r2SCAN run on intermetallic Zr4W3Re5 [Pm], (110) facet finished: surface energy γ = 3.1 J m-2
r2SCAN run on intermetallic Zr2Co3Al [P6_3/mmc], (11-21) facet finished: surface energy γ = 2.3 J m-2
r²SCAN+rVV10 run on AcCuSb2 [I4/mmm], (103) surface finished: surface energy γ = 0.9 J m-2
r2SCAN run on Ba1 F1 Mg1 P1 [P4/nmm], (001) facet (remark: may be polar) finished: surface energy γ = 0.9 J m-2
r2SCAN run on AlRuO4 [Cmmm], (010) surface finished: surface energy γ = 0.6 J m-2
r2SCAN run on Sc15VRu8OsPt7 [R3m], (10-11) surface finished: surface energy γ = 2.1 J m-2
r2SCAN run on intermetallic Mn2Ni3Ga [I4/mmm], (101) facet finished: surface energy γ = 2.1 J m-2
PBEsol run on aluminum hafnium oxide Al2Hf2O7 [Fd-3m], (111) facet finished: surface energy γ = 0.9 J m-2
r²SCAN+rVV10 run on Na3 O1 Sb1 [P2_1], (110) facet finished: surface energy γ = 0.5 J m-2
r2SCAN run on lanthanum palladium antimonide La3Pd4Sb4 [Immm], (103) facet finished: surface energy γ = 0.8 J m-2
r2SCAN run on B4 C2 Ti3 [R-3m], (0001) facet finished: surface energy γ = 1.0 J m-2
r²SCAN+rVV10 run on lead lanthanum selenide PbLa2Se4 [I-42d], (112) facet finished: surface energy γ = 0.7 J m-2
r²SCAN+rVV10 run on indium gallium phosphide In3GaP4 [P-4m2], (110) facet finished: surface energy γ = 1.0 J m-2
r2SCAN run on Pt2Ga3 [P-3m1], (11-20) surface finished: surface energy γ = 1.1 J m-2
r2SCAN run on intermetallic FeCo4Al [C2/m], (11-2) facet finished: surface energy γ = 2.4 J m-2
r2SCAN run on intermetallic LuCoGa [Pnma], (201) facet finished: surface energy γ = 1.6 J m-2